HSE06 hybrid DFT predicts that PtAl3 (space group Cmcm) has a DOS within ~0.2 eV of EF of 0.172 states/eV per atom.

PBEsol+D3(BJ) gives AlIn4CuS8 (space group P-42m) (remark: doubtful) a hole effective mass mh* harmonically averaged over directions of 2.201 m_e.